Calculated properties

La3Ga4(0 0 1) surface (Immm) | RPBE | adsorption energy of whole H2O in RPBE: -0.49 eV
ordered Hf0.5Zr0.5Ru(1 1 0) surface (Fm-3m) | RPBE | adsorption energy of whole H2O in RPBE: -0.58 eV
HfZrSb (I4/mmm), (001) surface | RPBE | adsorption energy of whole H2O in RPBE: -0.41 eV
LiZn12(1 0 1) surface (I4/mmm) | RPBE | adsorption energy of whole H2O in RPBE: -0.54 eV
TiGaGe(0 1 0) surface (Cmcm) | RPBE | adsorption energy of whole H2O in RPBE: -0.25 eV
La2Ir3Al5(0 1 0) surface (Ibam) | RPBE | adsorption energy of whole H2O in RPBE: -0.48 eV
Y5Mo2O12 (C2/m), (11-2) surface | RPBE | adsorption energy of whole H2O in RPBE: -0.77 eV
MgTi2N3(0 1 0) surface (Pnma) | RPBE | adsorption energy of whole H2O in RPBE: -0.32 eV